Computed values

| Crystal | Symmetry | System | Functional | Calculated energy band gap [eV] |
|---|---|---|---|---|
| BiInO₂Sc | I4mm | (001) in-plane biaxial strain of -2.4% | DFT (LDA) | 0.00 |
| Au₄Cs₃Rb | Pm3̄m | - | DFT-HSE06 | 2.31 |
| AsLiSr | P6̄m2 | - | evGW0@r²SCAN | 1.48 |
| HP3-S₂Si | - | (100) in-plane biaxial strain of +1.6% | DFT-HSE06 | 4.28 |